Calculated properties

At the r2SCAN ΔSCF on r2SCAN+rVV10 geometries level, a Cl atom (bonded to In of the surface) of reacted HCl (split into Cl (on In) and H (on As)) on bare In0.5Ga0.5As(110) (coverage 0.69 per nm²) (remark: not checked against measurements; the alloy is an ordered stand-in; other products may be lower) shows a core-level Cl 2p3/2 binding-energy shift (relative to Cl bonded to H in gaseous HCl) of -5.04 eV, an initial-state part of the Cl 2p3/2 shift (relative to Cl bonded to H in gaseous HCl) of -1.72 eV and a final-state (screening) part of the Cl 2p3/2 shift (relative to Cl bonded to H in gaseous HCl) of -3.32 eV. According to hybrid DFT (HSE06), a Zn-on-Zr substitution (Zn_Zr) in monoclinic ZrO2 (net magnetization 1 μB (q = -1), 0 μB (q = -2)) (remark: one charge is never the lowest (negative U); the host also self-traps holes; such energies were too low in their lab check) has a vertical photoionization energy (hole release from charge -1) of 2.53 eV.